Crystal & Case & Functional & Remark & Onset of the O K-edge absorption (where the cross-section reaches 0.25 Mb) [eV] & Centroid of the O K-edge absorption (over 528 to 548 eV) [eV] & Peak energy of the O K-edge absorption (1st of 4 peaks) [eV] & Peak energy of the O K-edge absorption (2nd of 4 peaks) [eV] & Peak energy of the O K-edge absorption (3rd of 4 peaks) [eV] & Peak energy of the O K-edge absorption (4th of 4 peaks) [eV] \\
\hline
InGaZnO4 (amorphous) & O atom (neighbours Zn at 1.89 Å (which has 4 O), Ga at 1.92 Å (4 O), Ga at 2.09 Å (6 O), In at 2.18 Å (6 O)), quenched sample no. 6, free of defects, convolved with a 1 eV broadening function, energies calibrated on the observed peak of ZnO & LAK with a full core hole on r2SCAN geometries & such values missed their lab check; a learned potential made the glass & 532.87 & 538.72 & 534.8 & 538.7 & 541.1 & 546.5 \\